First-principles data

According to the study of adsorption in HSE06+D4 (starting from r²SCAN's structures), TiNb5C6(131) surface (C2/m, #12) has an adsorption energy ΔE_O calculated with HSE06+D4 of 0.24 eV.

At the the study of adsorption in HSE06+D4 (starting from r²SCAN's structures) level, CuAu-ordered Ga2AsP(112) surface shows an adsorption energy ΔE_O calculated with HSE06+D4 of 0.76 eV, an adsorption energy ΔE_S calculated with HSE06+D4 of -0.01 eV and an E_ads(O) − E_ads(S) (HSE06+D4) of 0.766 eV.